Simulation summary

Q: What does binary-encounter-Bethe (BEB) theory on G0W0 levels//ωB97X-D3(BJ) give for gaseous RuF5 (name: ruthenium pentafluoride) (remark: not checked against measurements)?
A: The total electron-impact ionization cross section at 200 eV is 9.55 Å², the total electron-impact ionization cross section at 500 eV is 6.39 Å² and the total electron-impact ionization cross section at 1000 eV is 4.09 Å².

Q: What does binary-encounter-Bethe (BEB) theory on G0W0 levels//ωB97X-D3(BJ) give for gaseous [InF3]2 (name: indium trifluoride dimer) (remark: not checked against measurements)?
A: The total electron-impact ionization cross section at 200 eV is 13.4 Å², the total electron-impact ionization cross section at 500 eV is 9.10 Å² and the total electron-impact ionization cross section at 1000 eV is 5.88 Å².

Task: estimate the binary-encounter-Bethe (BEB) theory on G0W0 levels//ωB97X-D3(BJ) result for gaseous N2F2 (name: difluorodiazene) (remark: not checked against measurements).
Answer: total electron-impact ionization cross section at 200 eV 4.93 Å², total electron-impact ionization cross section at 500 eV 3.25 Å² and total electron-impact ionization cross section at 1000 eV 2.07 Å²

Q: What does binary-encounter-Bethe (BEB) theory on G0W0 levels//ωB97X-D3(BJ) give for gaseous ReOF5 (name: pentafluorooxorhenium) (remark: not checked against measurements)?
A: The total electron-impact ionization cross section at 200 eV is 10.3 Å², the total electron-impact ionization cross section at 500 eV is 6.88 Å² and the total electron-impact ionization cross section at 1000 eV is 4.40 Å².

Task: estimate the binary-encounter-Bethe (BEB) theory on G0W0 levels//ωB97X-D3(BJ) result for gaseous GaFCl2 (name: dichlorofluorogallium) (remark: not checked against measurements).
Answer: total electron-impact ionization cross section at 200 eV 8.15 Å², total electron-impact ionization cross section at 500 eV 5.15 Å² and total electron-impact ionization cross section at 1000 eV 3.26 Å²